Relaxed structures from a DFT study of Ga on As's site at the As core of the perfect 60° dislocation in GaAs (F-43m)

They can include metastable forms and reference structures, such as a clean host or a free molecule. Learned potentials proposed many of the starting structures, and made any amorphous part.

The defect in the dipole's cell (As287Ga289, charge -2), relaxed in r2SCAN:
576
Lattice="18.9511 -19.7375 -0.8986 22.6495 19.7375 0.508 0 0 16.0337" pbc="T T T"
As 24.822 -0.43 -0.227
As 23.015 -3.704 0.014
Ga 18.333 -2.878 -0.001
Ga 25.32 -2.867 0.016
Ga 23.184 -6.168 0.142
As 16.098 -3.753 0.088
As 20.65 -16.865 0.208
Ga 23.05 -16.05 0.205
As 23.213 -13.571 0.236
As 25.613 -10.272 0.232
Ga 20.941 -9.457 0.222
As 20.879 -6.993 0.164
As 27.96 -6.914 0.207
Ga 16.271 -6.191 0.223
As 30.336 -3.429 0.19
Ga 16.127 -16.039 0.268
As 16.285 -13.584 0.326
Ga 25.59 -12.775 0.253
Ga 18.595 -12.747 0.265
As 18.633 -10.289 0.266
Ga 27.958 -9.439 0.271
Ga 30.299 -5.988 0.272
Ga 14.077 -9.48 0.385
As 14.016 -7.06 0.389
Ga 11.63 -3.003 0.416
As 11.104 -0.636 0.368
As 11.792 -10.292 0.511
Ga 32.874 -2.736 0.495
Ga 9.478 -6.366 0.624
As 7.164 -7.052 0.725
As 40.427 -0.439 0.663
As 33.501 -0.316 0.738
Ga 35.914 0.444 0.694
As 9.464 -3.992 0.753
As 36.462 2.866 0.838
Ga 5.157 -2.856 0.874
Ga 1.205 0.441 1.046
Ga 8.106 0.431 1.046
Ga 32.14 3.972 1.008
Ga 34.451 7.042 0.961
As 5.709 -0.473 1.066
Ga 8.851 2.745 1.143
As 29.904 3.113 1.144
As 32.136 6.359 1.06
As 11.335 5.982 1.249
Ga 27.563 7.077 1.241
Ga 29.817 10.283 1.165
Ga 11.249 3.36 1.271
Ga 13.626 6.93 1.325
As 13.664 9.458 1.274
As 27.524 9.495 1.258
Ga 15.999 10.279 1.348
Ga 25.328 13.585 1.341
Ga 25.444 3.746 1.413
As 18.402 6.152 1.408
As 25.314 6.19 1.353
Ga 20.704 6.981 1.403
As 20.666 9.443 1.376
Ga 22.969 10.28 1.352
As 23.024 12.734 1.381
As 16.066 12.768 1.354
Ga 18.424 13.561 1.397
As 25.495 16.029 1.42
As 14.431 -0.541 1.542
As 16.253 2.836 1.466
As 23.211 2.863 1.505
Ga 18.547 3.684 1.493
As 18.621 16.024 1.459
Ga 20.997 16.865 1.466
Ga 16.658 0.387 1.666
Ga 23.616 0.423 1.733
As 21.362 -0.438 1.752
As 28.272 -0.353 1.774
As 19.519 -3.716 2.025
Ga 21.792 -2.878 1.987
As 26.604 -3.652 2.065
Ga 14.924 -2.918 2.071
Ga 28.948 -2.767 2.122
Ga 30.269 0.904 2.062
Ga 19.544 -16.03 2.22
Ga 22.063 -12.745 2.236
As 22.104 -10.273 2.228
Ga 24.434 -9.45 2.224
As 17.425 -7.015 2.226
As 24.391 -6.971 2.162
Ga 19.703 -6.171 2.159
Ga 26.718 -6.134 2.187
As 17.201 -16.886 2.259
As 19.723 -13.569 2.261
Ga 15.191 -12.732 2.345
As 29.122 -10.314 2.294
Ga 17.493 -9.461 2.275
As 31.476 -6.88 2.308
As 15.207 -10.297 2.374
Ga 12.872 -6.261 2.409
As 12.746 -3.852 2.394
Ga 10.646 -9.523 2.539
Ga 33.852 -6.119 2.453
As 34.013 -3.633 2.506
As 10.618 -7.129 2.598
Ga 36.45 -2.862 2.57
As 36.969 -0.433 2.687
Ga 39.355 0.419 2.677
Ga 6.078 -6.203 2.756
Ga 8.464 -3.086 2.811
Ga 32.57 0.732 2.787
As 6.16 -3.779 2.851
Ga 35.466 3.787 2.862
As 35.547 6.209 2.943
As 2.271 -0.419 3.046
As 33.173 3.087 2.98
As 9.069 -0.736 3.062
Ga 4.659 0.443 3.058
As 5.207 2.859 3.12
Ga 7.713 3.6 3.069
Ga 31 7.117 3.088
As 30.969 9.516 3.146
Ga 28.761 3.906 3.166
As 7.761 6.122 3.186
As 28.72 6.312 3.227
Ga 10.139 6.881 3.21
As 12.696 2.712 3.302
As 14.877 6.12 3.349
As 24.113 9.457 3.348
Ga 12.485 10.322 3.255
Ga 26.395 10.308 3.279
As 26.428 12.741 3.328
Ga 13.139 0.256 3.431
As 26.598 2.917 3.423
Ga 14.986 3.625 3.439
As 21.882 6.161 3.412
Ga 17.194 6.964 3.397
Ga 24.159 7.009 3.362
As 17.178 9.445 3.361
Ga 19.504 10.264 3.381
As 19.57 12.73 3.399
Ga 21.899 13.566 3.395
Ga 24.433 16.892 3.439
As 19.767 2.86 3.522
Ga 22.037 3.705 3.493
As 22.095 16.021 3.461
As 17.895 -0.446 3.719
Ga 20.152 0.413 3.713
Ga 27.041 0.501 3.726
As 24.822 -0.43 3.781
As 23.014 -3.704 4.022
Ga 18.332 -2.877 4.007
Ga 25.319 -2.867 4.024
As 16.098 -3.754 4.092
As 20.632 -16.864 4.226
Ga 23.021 -16.04 4.201
As 23.203 -13.564 4.245
As 25.607 -10.253 4.25
Ga 20.939 -9.456 4.229
As 20.878 -6.993 4.171
As 27.96 -6.914 4.216
Ga 16.271 -6.192 4.23
Ga 23.183 -6.168 4.15
As 30.336 -3.429 4.199
Ga 16.127 -16.039 4.276
As 16.284 -13.584 4.334
Ga 18.593 -12.746 4.271
Ga 25.569 -12.746 4.256
As 18.632 -10.288 4.274
Ga 27.958 -9.438 4.276
Ga 30.299 -5.989 4.281
Ga 14.076 -9.48 4.393
As 14.016 -7.059 4.396
Ga 11.645 -3.025 4.426
As 11.137 -0.66 4.389
As 11.792 -10.293 4.519
Ga 32.873 -2.737 4.503
Ga 9.482 -6.38 4.635
As 7.165 -7.054 4.734
As 40.423 -0.44 4.674
As 33.501 -0.316 4.747
Ga 35.914 0.444 4.703
As 9.476 -4.006 4.761
As 36.462 2.866 4.846
Ga 5.179 -2.847 4.879
Ga 8.176 0.339 5.045
Ga 32.139 3.971 5.016
Ga 34.451 7.041 4.969
As 5.726 -0.439 5.068
Ga 1.2 0.439 5.054
As 32.136 6.359 5.068
As 8.822 2.763 5.158
As 29.904 3.112 5.151
As 11.315 5.993 5.249
Ga 27.563 7.077 5.25
Ga 29.817 10.28 5.173
Ga 11.35 3.424 5.261
Ga 13.642 6.911 5.328
As 13.655 9.442 5.281
As 27.524 9.495 5.267
Ga 25.335 13.593 5.348
Ga 25.444 3.746 5.421
As 18.405 6.153 5.415
As 25.314 6.19 5.362
Ga 20.707 6.983 5.412
As 20.669 9.445 5.385
Ga 15.995 10.269 5.356
Ga 22.973 10.284 5.36
As 23.029 12.739 5.389
As 16.061 12.76 5.362
Ga 18.421 13.556 5.406
As 25.508 16.042 5.427
As 16.268 2.833 5.479
As 23.212 2.863 5.513
Ga 18.559 3.686 5.507
As 18.618 16.02 5.468
Ga 20.995 16.863 5.475
As 14.449 -0.547 5.553
Ga 16.674 0.384 5.681
Ga 23.617 0.424 5.741
As 21.362 -0.437 5.758
As 28.272 -0.354 5.782
As 19.52 -3.716 6.032
Ga 21.792 -2.876 5.995
As 26.603 -3.652 6.073
Ga 14.934 -2.926 6.082
Ga 28.947 -2.768 6.131
Ga 30.268 0.904 6.07
Ga 19.533 -16.027 6.233
Ga 22.055 -12.74 6.245
As 22.1 -10.269 6.238
Ga 24.428 -9.441 6.238
As 17.425 -7.015 6.234
As 24.388 -6.965 6.174
Ga 19.703 -6.171 6.167
Ga 26.717 -6.134 6.196
As 17.194 -16.886 6.271
As 19.718 -13.567 6.272
As 29.119 -10.322 6.301
Ga 17.492 -9.461 6.282
As 31.474 -6.887 6.316
Ga 15.19 -12.731 6.352
As 15.207 -10.297 6.381
Ga 12.877 -6.267 6.421
As 12.754 -3.858 6.409
Ga 10.648 -9.528 6.549
Ga 33.85 -6.123 6.462
As 34.011 -3.636 6.514
As 10.623 -7.134 6.61
Ga 36.448 -2.864 6.578
As 36.966 -0.434 6.697
Ga 39.352 0.419 6.687
Ga 6.08 -6.203 6.762
Ga 8.47 -3.095 6.798
Ga 32.569 0.732 6.795
As 6.163 -3.775 6.86
Ga 35.464 3.786 6.869
As 33.171 3.086 6.988
As 35.547 6.207 6.95
As 9.058 -0.729 7.092
As 2.278 -0.416 7.051
Ga 4.669 0.437 7.07
As 5.21 2.865 7.109
Ga 7.676 3.607 7.148
Ga 31 7.116 7.097
Ga 28.762 3.906 7.174
As 7.762 6.11 7.169
As 28.721 6.312 7.236
Ga 10.143 6.876 7.234
As 30.97 9.515 7.155
As 12.673 2.702 7.317
Ga 12.485 10.313 7.264
Ga 26.396 10.31 7.287
As 26.429 12.743 7.336
Ga 13.147 0.234 7.434
As 26.599 2.917 7.43
Ga 14.988 3.627 7.434
As 14.877 6.118 7.361
As 21.884 6.162 7.421
Ga 17.2 6.962 7.405
Ga 24.161 7.01 7.37
As 17.177 9.443 7.369
As 24.114 9.459 7.357
Ga 19.505 10.263 7.389
As 19.571 12.73 7.407
Ga 21.901 13.566 7.403
Ga 24.438 16.892 7.446
As 19.773 2.859 7.534
Ga 22.042 3.706 7.504
As 22.099 16.023 7.468
As 17.903 -0.448 7.732
Ga 20.159 0.412 7.724
Ga 27.042 0.502 7.733
As 24.823 -0.429 7.789
As 23.013 -3.698 8.03
Ga 18.338 -2.88 8.017
Ga 25.32 -2.866 8.032
As 16.104 -3.757 8.103
As 20.648 -16.861 8.226
Ga 23.039 -16.034 8.222
As 25.609 -10.272 8.249
Ga 20.936 -9.454 8.239
As 20.877 -6.991 8.18
As 27.958 -6.92 8.224
Ga 16.275 -6.195 8.239
Ga 23.18 -6.159 8.158
As 30.334 -3.433 8.206
Ga 16.119 -16.037 8.285
As 16.282 -13.583 8.343
As 23.199 -13.562 8.253
Ga 25.57 -12.772 8.271
Ga 18.59 -12.743 8.282
As 18.629 -10.286 8.283
Ga 27.956 -9.445 8.288
Ga 30.298 -5.994 8.289
Ga 14.079 -9.483 8.403
As 14.02 -7.063 8.407
Ga 11.647 -3.022 8.434
As 11.141 -0.65 8.403
As 11.795 -10.298 8.528
Ga 32.871 -2.739 8.511
Ga 9.48 -6.372 8.637
As 7.166 -7.051 8.742
As 40.429 -0.439 8.68
Ga 35.91 0.444 8.711
As 9.473 -3.992 8.762
As 33.497 -0.317 8.755
Ga 5.179 -2.852 8.891
As 36.456 2.865 8.856
Ga 32.14 3.971 9.025
Ga 34.453 7.037 8.977
As 5.715 -0.439 9.086
Ga 8.153 0.325 9.082
Ga 1.208 0.44 9.062
As 32.136 6.358 9.077
As 8.831 2.741 9.157
As 29.904 3.112 9.16
Ga 29.819 10.282 9.181
Ga 11.363 3.436 9.287
As 11.315 5.996 9.268
Ga 13.648 6.912 9.344
Ga 27.564 7.078 9.258
As 13.655 9.441 9.292
As 27.526 9.496 9.275
Ga 25.448 3.746 9.43
As 18.405 6.152 9.425
As 25.316 6.191 9.37
Ga 20.708 6.983 9.42
As 20.669 9.445 9.393
Ga 15.997 10.268 9.365
Ga 22.973 10.284 9.368
As 23.029 12.739 9.397
As 16.061 12.759 9.371
Ga 18.421 13.556 9.414
Ga 25.335 13.593 9.357
As 25.507 16.042 9.436
As 16.257 2.832 9.482
As 23.217 2.863 9.521
Ga 18.554 3.685 9.51
As 18.62 16.02 9.475
Ga 20.997 16.864 9.483
As 14.449 -0.547 9.563
Ga 16.675 0.383 9.687
As 21.366 -0.437 9.77
As 28.272 -0.354 9.79
Ga 23.62 0.424 9.751
As 19.522 -3.717 10.044
Ga 21.795 -2.877 10.006
As 26.603 -3.652 10.08
Ga 14.935 -2.929 10.09
Ga 28.947 -2.768 10.138
Ga 30.268 0.904 10.08
Ga 19.536 -16.027 10.236
As 22.1 -10.269 10.244
Ga 24.427 -9.439 10.237
As 17.426 -7.015 10.245
As 24.388 -6.963 10.174
Ga 19.704 -6.172 10.177
Ga 26.717 -6.133 10.203
As 17.196 -16.886 10.273
As 19.718 -13.566 10.278
Ga 22.055 -12.74 10.262
As 29.118 -10.322 10.313
Ga 17.493 -9.461 10.294
As 31.474 -6.887 10.325
Ga 15.19 -12.732 10.363
As 15.207 -10.298 10.393
Ga 12.877 -6.265 10.428
As 12.754 -3.855 10.418
Ga 33.85 -6.123 10.471
As 34.011 -3.636 10.522
Ga 10.648 -9.529 10.552
As 10.623 -7.135 10.609
Ga 36.449 -2.864 10.586
As 36.967 -0.434 10.702
Ga 39.353 0.419 10.692
Ga 6.079 -6.204 10.771
Ga 8.465 -3.098 10.809
Ga 32.569 0.732 10.804
As 6.16 -3.777 10.873
Ga 35.464 3.787 10.881
As 33.171 3.087 10.998
As 35.547 6.208 10.962
As 9.043 -0.734 11.118
As 2.276 -0.416 11.062
Ga 4.665 0.436 11.097
As 5.21 2.864 11.127
Ga 31 7.116 11.105
Ga 7.676 3.605 11.156
Ga 28.762 3.906 11.183
As 7.762 6.109 11.184
As 28.721 6.312 11.244
As 30.97 9.515 11.162
As 12.672 2.701 11.335
Ga 10.143 6.876 11.26
Ga 12.485 10.313 11.277
Ga 26.396 10.309 11.295
As 26.428 12.742 11.345
Ga 13.146 0.231 11.445
As 26.6 2.917 11.44
Ga 14.987 3.628 11.444
As 14.877 6.119 11.375
As 21.884 6.162 11.429
Ga 17.201 6.962 11.416
Ga 24.161 7.01 11.378
As 17.178 9.443 11.379
As 24.114 9.458 11.365
Ga 19.505 10.263 11.398
As 19.571 12.73 11.415
Ga 21.901 13.566 11.412
As 19.774 2.859 11.536
Ga 22.043 3.706 11.508
As 22.098 16.022 11.477
Ga 24.438 16.892 11.457
As 17.902 -0.447 11.74
Ga 20.157 0.412 11.732
Ga 27.042 0.501 11.743
As 24.823 -0.43 11.798
As 23.016 -3.704 12.04
Ga 18.336 -2.88 12.025
Ga 25.321 -2.867 12.041
As 16.102 -3.756 12.114
As 20.637 -16.863 12.228
Ga 23.028 -16.039 12.245
As 25.607 -10.25 12.246
Ga 20.94 -9.457 12.249
As 20.879 -6.993 12.189
As 27.96 -6.913 12.231
Ga 16.273 -6.194 12.249
Ga 23.184 -6.168 12.168
As 30.336 -3.429 12.214
Ga 16.127 -16.039 12.293
As 23.204 -13.563 12.26
Ga 18.594 -12.746 12.292
Ga 25.57 -12.743 12.283
As 18.633 -10.288 12.292
Ga 27.958 -9.437 12.299
Ga 30.299 -5.988 12.297
As 16.285 -13.584 12.352
Ga 14.077 -9.48 12.412
As 14.017 -7.06 12.416
Ga 11.644 -3.021 12.445
As 11.137 -0.648 12.412
As 11.792 -10.291 12.537
Ga 32.873 -2.737 12.519
Ga 9.483 -6.384 12.638
As 7.165 -7.054 12.75
As 40.424 -0.439 12.687
Ga 35.914 0.444 12.719
As 9.476 -4.01 12.759
As 33.501 -0.316 12.763
Ga 5.178 -2.848 12.906
As 36.462 2.866 12.863
Ga 32.139 3.972 13.034
Ga 34.451 7.042 12.987
As 5.718 -0.44 13.102
Ga 8.165 0.337 13.118
Ga 1.201 0.44 13.072
As 32.136 6.36 13.086
As 8.818 2.756 13.157
As 29.904 3.113 13.17
Ga 29.817 10.28 13.189
Ga 11.353 3.426 13.312
As 11.314 5.994 13.287
Ga 27.563 7.076 13.266
As 13.655 9.443 13.303
As 27.524 9.494 13.283
Ga 25.445 3.745 13.438
As 18.406 6.154 13.434
As 25.314 6.189 13.379
Ga 13.642 6.912 13.358
Ga 20.708 6.984 13.428
As 20.669 9.446 13.401
Ga 15.996 10.269 13.375
Ga 22.973 10.284 13.377
As 23.029 12.739 13.406
As 16.062 12.76 13.379
Ga 18.421 13.556 13.422
Ga 25.334 13.593 13.366
As 25.506 16.041 13.446
As 16.269 2.836 13.485
As 23.212 2.862 13.53
Ga 18.561 3.686 13.513
As 18.619 16.02 13.483
Ga 20.995 16.864 13.491
As 14.445 -0.544 13.576
Ga 16.67 0.387 13.694
As 21.363 -0.438 13.778
As 28.273 -0.354 13.799
Ga 23.617 0.423 13.759
Ga 21.794 -2.878 14.014
As 19.521 -3.717 14.052
As 26.604 -3.652 14.09
Ga 14.929 -2.924 14.098
Ga 28.948 -2.767 14.147
Ga 30.269 0.905 14.089
Ga 19.544 -16.03 14.248
As 24.391 -6.971 14.188
Ga 19.704 -6.172 14.185
Ga 26.718 -6.134 14.213
As 17.201 -16.886 14.284
As 19.723 -13.569 14.288
Ga 22.063 -12.745 14.27
As 22.104 -10.273 14.255
As 29.123 -10.312 14.319
Ga 17.493 -9.462 14.302
Ga 24.434 -9.45 14.253
As 17.426 -7.015 14.253
As 31.477 -6.879 14.332
Ga 15.191 -12.732 14.371
As 15.207 -10.298 14.4
Ga 12.873 -6.261 14.437
As 12.748 -3.852 14.43
Ga 33.852 -6.118 14.479
As 34.013 -3.633 14.53
Ga 10.645 -9.521 14.565
As 10.617 -7.126 14.624
Ga 36.45 -2.862 14.595
As 36.969 -0.433 14.712
Ga 39.355 0.419 14.702
Ga 6.074 -6.208 14.778
Ga 8.466 -3.121 14.803
Ga 32.57 0.732 14.811
As 6.156 -3.787 14.881
Ga 35.466 3.787 14.888
As 33.173 3.087 15.006
As 35.547 6.209 14.969
As 8.995 -0.775 15.138
As 2.272 -0.418 15.068
Ga 4.658 0.445 15.11
As 5.218 2.861 15.119
Ga 31 7.118 15.114
Ga 7.722 3.603 15.235
Ga 28.761 3.907 15.192
As 7.762 6.128 15.164
As 30.969 9.517 15.171
As 28.72 6.313 15.253
Ga 10.139 6.885 15.282
Ga 12.485 10.324 15.286
Ga 26.393 10.306 15.304
Ga 13.118 0.259 15.439
As 12.694 2.724 15.357
As 26.598 2.917 15.449
Ga 14.989 3.629 15.438
As 14.877 6.123 15.386
As 21.881 6.161 15.438
Ga 17.196 6.965 15.423
Ga 24.158 7.008 15.387
As 17.179 9.446 15.387
As 24.112 9.456 15.373
Ga 19.505 10.264 15.405
As 19.571 12.73 15.424
As 26.424 12.737 15.353
Ga 21.9 13.566 15.42
As 19.767 2.86 15.548
Ga 22.037 3.704 15.519
As 22.096 16.022 15.485
Ga 24.434 16.893 15.466
As 17.897 -0.445 15.748
Ga 20.153 0.413 15.74
Ga 27.041 0.501 15.751
